Calculated properties

We ran HSE06 with r²SCAN's spin-orbit shift on a vertical hafnium diselenide/MoSTe heterostructure of monolayers (remark: unreliable, as it has next to no gap) and found that its calculated energy gap of the bottom layer is 1.49 eV and its calculated energy gap of the top layer is 1.13 eV.
We ran r²SCAN+rVV10 with HSE06 band edges on Cmce BaB2Se6(001) on Fd-3m Si(110), fit 2 and found that its valence band offset ΔE<sub>v</sub> (positive if lower in the substrate) is -1.28 eV and its conduction band offset ΔE<sub>c</sub> (positive if lower in the substrate) is 0.199 eV.
When BN on InSe is calculated with r²SCAN+rVV10 with HSE06 band edges (remark: this method failed a lab check: barrier for holes), the valence band offset ΔE<sub>v</sub> (positive if lower in the top layer) is 0.237 eV.
We ran r²SCAN+rVV10 on orthorhombic scandium digermanide (010) on a cubic germanium (110) substrate and found that its shortest interatomic distance across the interface is 2.45 Å and its interface dipole (ID) is 0.508 eV.
We ran r2SCAN on a Rh<sub>3</sub>Si gate electrode on amorphous hafnium oxide (remark: a learned potential made the glass; this method failed a lab check: effective work function on HfO₂) and found that its gate electrode EWF is 4.54 eV.
We ran r²SCAN+rVV10 with HSE06 band edges on a film of orthorhombic BaCu<sub>4</sub>S<sub>3</sub> (010) on tetragonal copper gallium sulfide (110) and found that its valence band offset ΔE<sub>v</sub> (positive if lower in the substrate) is 0.330 eV and its conduction band offset ΔE<sub>c</sub> (positive if lower in the substrate) is -0.987 eV.
We ran a dielectric-dependent hybrid + spin-orbit coupling on the β-(Al<sub>x</sub>Ga<sub>1−x</sub>)<sub>2</sub>O<sub>3</sub> (x = 0.625)–β-(Al<sub>x</sub>Ga<sub>1−x</sub>)<sub>2</sub>O<sub>3</sub> (x = 0.25) heterointerface, strained to β-Al<sub>1.5</sub>Ga<sub>0.5</sub>O<sub>3</sub> (−201) and found that its conduction band offset ΔE<sub>c</sub> (positive if lower in the first layer) is -0.758 eV, its calculated energy gap of the first layer is 6.75 eV and its calculated energy gap of the second layer is 5.75 eV.
We ran HSE06 + spin-orbit coupling on the gallium antimonide–In<sub>0.875</sub>Ga<sub>0.125</sub>As<sub>0.8125</sub>Sb<sub>0.1875</sub> heterointerface, strained to GaSb (001) and found that its conduction band offset ΔE<sub>c</sub> (positive if lower in the first layer) is -0.837 eV, its valence band offset ΔE<sub>v</sub> (positive if lower in the second layer) is 0.395 eV, its calculated energy gap of the first layer is 0.589 eV and its calculated energy gap of the second layer is 0.147 eV.
We ran r²SCAN+rVV10 with HSE06 band edges on a film of monoclinic Y<sub>2</sub>MoO<sub>6</sub> (100) on cubic calcium fluoride (110) and found that its valence band offset ΔE<sub>v</sub> (positive if lower in the substrate) is 3.63 eV and its conduction band offset ΔE<sub>c</sub> (positive if lower in the substrate) is -2.53 eV.
We ran r²SCAN+rVV10 with HSE06 band edges on a film of orthorhombic SrCaGe (001) on rhombohedral alumina (0001) and found that its valence band offset ΔE<sub>v</sub> (positive if lower in the substrate) is 6.23 eV and its conduction band offset ΔE<sub>c</sub> (positive if lower in the substrate) is -1.11 eV.
When Fm-3m La(100) on Pa-3 PtAs2(100) is calculated with r²SCAN+rVV10, the shortest interatomic distance across the interface is 2.78 Å and the interface dipole (ID) is -2.43 eV.
When a film of tetragonal magnesium silicon arsenide (001) on tetragonal tin(IV) fluoride (001) is calculated with r²SCAN+rVV10 with HSE06 band edges, the valence band offset ΔE<sub>v</sub> (positive if lower in the substrate) is 4.86 eV and the conduction band offset ΔE<sub>c</sub> (positive if lower in the substrate) is 1.08 eV.